Computed values

* cubic GaAs, gallium on the arsenic site next to a lithium interstitial (Ga_As–Li_i), C3v-symmetric defect, net charge -1: DFT-r2SCAN d_min(Li–Ga) at the defect (64-atom host supercell, 1 k-point) 2.437 Å, total magnetic moment (spin contribution) 0 Bohr magnetons